Simulation summary

Task: estimate the PBE result for TiNiZn (P63/mmc).
Answer: heat of formation -0.32 eV per atom

Q: What does r2SCAN, harmonic give for intermetallic Y2RuGa6 (Fm-3m, cubic)?
A: The r2SCAN frequency of the lowest optical mode at Γ (negative values denote imaginary frequencies) is 102 cm^-1, the highest Γ-point phonon frequency without LO-TO splitting (r2SCAN) is 252 cm^-1, the minimum r2SCAN phonon frequency at cell-doubling zone-boundary points (negative if imaginary) is -17 cm^-1, the max. imag. phonon freq. (r2SCAN, listed as negative, 0 if none) is -17 cm^-1 and the maximum phonon frequency (r2SCAN) is 263 cm^-1.

Task: estimate the r2SCAN result for Sc2IrGe2 (scandium iridium germanide) (C2/m, monoclinic).
Answer: magnetization M 0.00 Bohr magnetons per atom

Task: estimate the an optimally tuned hybrid (PBE-based) result for K2CdSiS4 (I-42m, tetragonal).
Answer: optimally tuned short-range exact-exchange fraction 33.8 % and quadratic spread of the Wannier function used to tune the functional 2.02 Å²